Simulation summary

[r²SCAN] monoclinic Li3PuTi2S6 [C2/m]: Pu 6d orbital occupancy per atom = 2.3, Pu 5f orbital occupancy per atom = 5.3, barycentre of the filled part of the Pu 5f band referenced to the Fermi energy = -1.02 eV, Ti 3d orbital occupancy per atom = 2.6, barycentre of the filled part of the Ti 3d band referenced to the Fermi energy = -2.82 eV, S 3p orbital occupancy per atom = 4.8
[r²SCAN+rVV10] monoclinic Fr8Br4Cl3 [C2/m]: Br 4p orbital occupancy per atom = 5.8, barycentre of the filled part of the Br 4p band referenced to the Fermi energy = -4.44 eV, Cl 3p orbital occupancy per atom = 5.8, barycentre of the filled part of the Cl 3p band referenced to the Fermi energy = -4.65 eV
[r²SCAN+U] orthorhombic Sr2YCu2CoO7 [Fmmm]: Y 4d orbital occupancy per atom = 1.2, Y 4d-band center vs. VBM (occupied states) = -3.44 eV, Cu 3d orbital occupancy per atom = 9.2, Cu 3d-band center vs. VBM (occupied states) = -3.80 eV, Co 3d orbital occupancy per atom = 6.9, Co 3d-band center vs. VBM (occupied states) = -4.22 eV
[r²SCAN+U+rVV10] tetragonal V3As2O9 [P4bm]: V 3d orbital occupancy per atom = 3.0, V 3d-band center vs. VBM (occupied states) = -3.21 eV, As 4s orbital occupancy per atom = 1.4, As 4s-band center vs. VBM (occupied states) = -7.49 eV, As 4p orbital occupancy per atom = 1.6, As 4p-band center vs. VBM (occupied states) = -4.73 eV
[r²SCAN] orthorhombic TiRh8Sn2 [Immm]: Sn 5p orbital occupancy per atom = 2.5, barycentre of the filled part of the Sn 5p band referenced to the Fermi energy = -3.72 eV
[r²SCAN+rVV10] monoclinic Na3AgNp2Te6 [C2/m]: Ag 4d orbital occupancy per atom = 9.9, Ag 4d-band center vs. VBM (occupied states) = -3.30 eV, Np 6d orbital occupancy per atom = 2.3, Np 5f orbital occupancy per atom = 4.0, Np 5f-band center vs. VBM (occupied states) = -1.11 eV, Te 5s orbital occupancy per atom = 1.7
[r²SCAN] CaLaY2 [P4mm]: La 5d orbital occupancy per atom = 2.6, barycentre of the filled part of the La 5d band referenced to the Fermi energy = -0.85 eV, La 4f orbital occupancy per atom = 0.1, barycentre of the filled part of the La 4f band referenced to the Fermi energy = -0.55 eV, Y 4d orbital occupancy per atom = 2.0, barycentre of the filled part of the Y 4d band referenced to the Fermi energy = -0.95 eV
[r²SCAN] orthorhombic CaAuInAl [Amm2]: Al 3p orbital occupancy per atom = 2.5, barycentre of the filled part of the Al 3p band referenced to the Fermi energy = -3.06 eV
[r²SCAN+rVV10] monoclinic AgMnTe2 [P21/m]: Ag 4d orbital occupancy per atom = 9.9, barycentre of the filled part of the Ag 4d band referenced to the Fermi energy = -4.67 eV, Mn 3d orbital occupancy per atom = 5.4, barycentre of the filled part of the Mn 3d band referenced to the Fermi energy = -3.58 eV, Te 5s orbital occupancy per atom = 1.9, barycentre of the filled part of the Te 5s band referenced to the Fermi energy = -11.47 eV
[r²SCAN] Ni14CuIn [Amm2]: In 5p orbital occupancy per atom = 2.7, barycentre of the filled part of the In 5p band referenced to the Fermi energy = -4.45 eV
[r²SCAN+rVV10] monoclinic Cs2VPoSe2 [C2/m]: Se 4p orbital occupancy per atom = 4.8, Se 4p-band center vs. VBM (occupied states) = -2.46 eV
[r²SCAN] tetragonal Ca2Pd3ZnGa4 [P-4m2]: Ga 4p orbital occupancy per atom = 2.5, barycentre of the filled part of the Ga 4p band referenced to the Fermi energy = -2.78 eV
[r²SCAN] monoclinic Na2CrSb2S6 [C2/m]: Cr 3d orbital occupancy per atom = 4.7, barycentre of the filled part of the Cr 3d band referenced to the Fermi energy = -2.69 eV, Sb 5s orbital occupancy per atom = 1.8, barycentre of the filled part of the Sb 5s band referenced to the Fermi energy = -8.63 eV, Sb 5p orbital occupancy per atom = 2.3, S 3p orbital occupancy per atom = 4.7
[r²SCAN] Zr2In3 [Fdd2]: Zr 4d orbital occupancy per atom = 3.1, barycentre of the filled part of the Zr 4d band referenced to the Fermi energy = -1.47 eV, In 5s orbital occupancy per atom = 1.1, barycentre of the filled part of the In 5s band referenced to the Fermi energy = -5.80 eV, In 5p orbital occupancy per atom = 2.2, barycentre of the filled part of the In 5p band referenced to the Fermi energy = -2.89 eV
[r²SCAN] hexagonal GdPdIn [P-62m]: Gd 5d orbital occupancy per atom = 2.0, barycentre of the filled part of the Gd 5d band referenced to the Fermi energy = -2.32 eV, Gd 4f orbital occupancy per atom = 7.0, barycentre of the filled part of the Gd 4f band referenced to the Fermi energy = -5.53 eV, Pd 4d orbital occupancy per atom = 9.3, barycentre of the filled part of the Pd 4d band referenced to the Fermi energy = -3.34 eV
[r²SCAN] tetragonal La2Pd4Zn3Ga [P-4m2]: Zn 3d orbital occupancy per atom = 10, barycentre of the filled part of the Zn 3d band referenced to the Fermi energy = -7.35 eV, Ga 4s orbital occupancy per atom = 1.3, barycentre of the filled part of the Ga 4s band referenced to the Fermi energy = -6.42 eV, Ga 4p orbital occupancy per atom = 2.3, barycentre of the filled part of the Ga 4p band referenced to the Fermi energy = -2.78 eV
[r²SCAN+rVV10] trigonal RbCdScCl6 [P-31c]: Rb 4p orbital occupancy per atom = 6.0, Rb 4p-band center vs. VBM (occupied states) = -8.22 eV, Cd 4d orbital occupancy per atom = 10, Cd 4d-band center vs. VBM (occupied states) = -6.23 eV, Sc 3d orbital occupancy per atom = 1.5, Cl 3p orbital occupancy per atom = 5.6
[r²SCAN] monoclinic ZrAu6Ga [C2/m]: Ga 4p orbital occupancy per atom = 2.5, barycentre of the filled part of the Ga 4p band referenced to the Fermi energy = -4.16 eV
[r²SCAN] Ca4Si2O7F2 [P21/c]: Si 3p orbital occupancy per atom = 0.9, Si 3p-band center vs. VBM (occupied states) = -3.36 eV, O 2p orbital occupancy per atom = 5.3, O 2p-band center vs. VBM (occupied states) = -1.88 eV, F 2p orbital occupancy per atom = 5.8, F 2p-band center vs. VBM (occupied states) = -3.52 eV
[r²SCAN] rhombohedral CsAcO2 [R-3m]: O 2p orbital occupancy per atom = 4.9, O 2p-band center vs. VBM (occupied states) = -1.02 eV
[r²SCAN+rVV10] Ba6Sb2PS [P21/c]: P 3p orbital occupancy per atom = 5.0, barycentre of the filled part of the P 3p band referenced to the Fermi energy = -1.95 eV, S 3p orbital occupancy per atom = 5.5, barycentre of the filled part of the S 3p band referenced to the Fermi energy = -3.79 eV
[r²SCAN+rVV10] monoclinic Rb4GeSiSe6 [Cm]: Rb 4p orbital occupancy per atom = 6.0, Rb 4p-band center vs. VBM (occupied states) = -10.31 eV, Ge 4s orbital occupancy per atom = 1.3, Ge 4s-band center vs. VBM (occupied states) = -9.26 eV, Ge 4p orbital occupancy per atom = 2.3, Si 3p orbital occupancy per atom = 2.3
[r²SCAN] trigonal MgTaNbO6 [P-31c]: Ta 5d orbital occupancy per atom = 2.3, Ta 5d-band center vs. VBM (occupied states) = -3.62 eV, Nb 4d orbital occupancy per atom = 2.5, Nb 4d-band center vs. VBM (occupied states) = -3.67 eV, O 2p orbital occupancy per atom = 4.9, O 2p-band center vs. VBM (occupied states) = -2.22 eV
[r²SCAN+rVV10] monoclinic C18H14F4I2N4 [C2/m]: I 5p orbital occupancy per atom = 4.8, I 5p-band center vs. VBM (occupied states) = -1.89 eV, F 2p orbital occupancy per atom = 5.2, F 2p-band center vs. VBM (occupied states) = -6.84 eV
[r²SCAN] rhombohedral RhPt2Al4 [R-3m]: Rh 4d orbital occupancy per atom = 8.5, barycentre of the filled part of the Rh 4d band referenced to the Fermi energy = -3.35 eV, Pt 5d orbital occupancy per atom = 9.0, barycentre of the filled part of the Pt 5d band referenced to the Fermi energy = -4.76 eV, Al 3p orbital occupancy per atom = 2.1, barycentre of the filled part of the Al 3p band referenced to the Fermi energy = -4.58 eV
[r²SCAN+rVV10] monoclinic PbBiO2(NO3) [Cm]: Pb 6s orbital occupancy per atom = 1.8, Pb 6s-band center vs. VBM (occupied states) = -5.36 eV, Pb 6p orbital occupancy per atom = 1.0, Pb 6p-band center vs. VBM (occupied states) = -3.03 eV, Bi 6s orbital occupancy per atom = 1.7, Bi 6s-band center vs. VBM (occupied states) = -8.41 eV
[r²SCAN] Th2CuAuAl6 [P4mm]: Th 6d orbital occupancy per atom = 3.0, barycentre of the filled part of the Th 6d band referenced to the Fermi energy = -2.73 eV, Th 5f orbital occupancy per atom = 0.5, barycentre of the filled part of the Th 5f band referenced to the Fermi energy = -1.82 eV, Cu 3d orbital occupancy per atom = 9.7, barycentre of the filled part of the Cu 3d band referenced to the Fermi energy = -4.13 eV
[r²SCAN+rVV10] C12H12I2N2Zn [C2/c]: C 2p orbital occupancy per atom = 2.8, C 2p-band center vs. VBM (occupied states) = -5.06 eV, I 5p orbital occupancy per atom = 5.6, I 5p-band center vs. VBM (occupied states) = -0.69 eV
[r²SCAN] YRh2PtB [P4/mmm]: Y 4d orbital occupancy per atom = 1.9, barycentre of the filled part of the Y 4d band referenced to the Fermi energy = -3.40 eV, Rh 4d orbital occupancy per atom = 8.4, barycentre of the filled part of the Rh 4d band referenced to the Fermi energy = -2.84 eV, Pt 5d orbital occupancy per atom = 8.9, barycentre of the filled part of the Pt 5d band referenced to the Fermi energy = -4.29 eV
[r²SCAN] rhombohedral Sc8CTe3Se3 [R-3m]: Sc 3d orbital occupancy per atom = 2.0, barycentre of the filled part of the Sc 3d band referenced to the Fermi energy = -2.57 eV, C 2p orbital occupancy per atom = 3.5, barycentre of the filled part of the C 2p band referenced to the Fermi energy = -3.06 eV, Te 5s orbital occupancy per atom = 1.7, barycentre of the filled part of the Te 5s band referenced to the Fermi energy = -12.49 eV
[r²SCAN] tetragonal BaRh2In2 [I4/mmm]: In 5p orbital occupancy per atom = 2.2, barycentre of the filled part of the In 5p band referenced to the Fermi energy = -2.50 eV
[r²SCAN] La(SeO3)2 [C2/c]: La 5d orbital occupancy per atom = 1.0, barycentre of the filled part of the La 5d band referenced to the Fermi energy = -3.43 eV, La 4f orbital occupancy per atom = 0.2, barycentre of the filled part of the La 4f band referenced to the Fermi energy = -2.21 eV, Se 4p orbital occupancy per atom = 2.0, barycentre of the filled part of the Se 4p band referenced to the Fermi energy = -4.98 eV